Calculated properties

Y3Fe2Au (P4/mmm) was studied in PBEsol (remark: doubtful: the cell's symmetry or starting geometry may have kept it from a lower structure), where its lowest optical phonon frequency at Γ (imaginary shown as negative) equals 45.66 cm⁻¹.
Within PET-OMat-S (machine-learned potential), Pb2SnZnSe4 (Pm) is found to have a lowest optical phonon frequency at Γ (imaginary shown as negative) of 18.48 cm⁻¹.
Cu7Ag (Fm-3m) was studied in EAM (force field), where its lowest optical phonon frequency at Γ (imaginary shown as negative) equals 56.39 cm⁻¹.
Within optPBE-vdW, TaCo2 (Fd-3m) is found to have a lowest optical phonon frequency at Γ (imaginary shown as negative) of -75.48 cm⁻¹.